r²SCAN+D3(BJ)-ATM gives an Al_Mg center in cubic MgO2 (1 out of 16) a net magnetic moment of the simulation cell (spin only) of 1 μB and a maximum atom-resolved spin moment of 0.071 μB.